magnesium diffusing along a symmetric Σ3 (111)[1-10] tilt grain boundary in BCC molybdenum by r2SCAN meta-GGA (remark: this method missed its lab check) → activation enthalpy of diffusion in the [1-10] direction, including any defect formation enthalpy 2.70 eV, activation enthalpy of diffusion in the [11-2] direction, including any defect formation enthalpy 2.70 eV, activation energy difference relative to bulk diffusion, along the easiest direction -1.62 eV, activation energy of the triple product sδD_gb minus that of bulk diffusion (easiest direction) -2.25 eV
NiCl2* dissociation into NiCl* and Cl* on Si-terminated NiSi2(111) with 7.8 preadsorbed H atoms per nm², 1.15 nm² cell by harmonic transition-state theory on rev-vdW-DF2 (remark: this method missed its lab check on clean surfaces' barriers; the layer rearranges into a higher form than its reference, and a lower one may exist; it may split as it lands) → decadic logarithm of the forward rate coefficient in s⁻¹ at 200 °C 8.0, decadic logarithm of the forward rate coefficient in s⁻¹ at 300 °C 8.8, decadic logarithm of the forward rate coefficient in s⁻¹ at 400 °C 9.3